DFT results

r²SCAN run on Al3Fe3Mn2 (Immm, No. 71) finished: ħω_p = 2.24 eV, rms electron group velocity at EF = 2.26 ×10⁵ m/s, ρ0 × λ = 24.3 ×10⁻¹⁶ Ω m², lowest free-carrier plasma energy = 1.63 eV, largest principal value of ωp = 2.91 eV, product of resistivity and electron mean free path along the most favourable axis = 15.3 ×10⁻¹⁶ Ω m²
r²SCAN run on V5MnRu2 (I4/mmm) finished: ħω_p = 4.27 eV, rms electron group velocity at EF = 3.93 ×10⁵ m/s, ρ0 × λ = 12.1 ×10⁻¹⁶ Ω m², lowest free-carrier plasma energy = 3.93 eV, largest principal value of ωp = 4.43 eV, product of resistivity and electron mean free path along the most favourable axis = 11.5 ×10⁻¹⁶ Ω m²
r²SCAN run on Sn3Pt2IrY3 (P-62m, No. 189) finished: ħω_p = 3.62 eV, rms electron group velocity at EF = 5.37 ×10⁵ m/s, ρ0 × λ = 20.8 ×10⁻¹⁶ Ω m², lowest free-carrier plasma energy = 3.08 eV, largest principal value of ωp = 4.51 eV, product of resistivity and electron mean free path along the most favourable axis = 13.8 ×10⁻¹⁶ Ω m²
r²SCAN run on Hf3Pd4In2 (P-3m1) finished: ħω_p = 2.22 eV, rms electron group velocity at EF = 2.82 ×10⁵ m/s, ρ0 × λ = 30.6 ×10⁻¹⁶ Ω m², lowest free-carrier plasma energy = 2.07 eV, largest principal value of ωp = 2.49 eV, product of resistivity and electron mean free path along the most favourable axis = 26.7 ×10⁻¹⁶ Ω m²